- atomic O adsorbed on α-cristobalite SiO2(101) with 4.9 NH2 per nm², coverage 0.61 per nm², reacted: NOH2 (with NH2 from the surface, on Si): rev-vdW-DF2//r2SCAN+rVV10 (remark: not checked against measurements; the surface is metastable, as it has a lower form; other products may be lower) energy change on reactive adsorption of the gas-phase molecule (negative if exothermic) -3.49 eV
- Cl2 adsorbed on Si(111)-(1×1)-H with monolayer H termination of the top Si atoms, coverage 0.87 per nm², reacted: split into 2 × Cl (on Si), 1 Cl-Cl bond opened: HSE06-D3//r2SCAN+rVV10 (remark: not checked against measurements; other products may be lower) energy change on reactive adsorption of the gas-phase molecule (negative if exothermic) -2.54 eV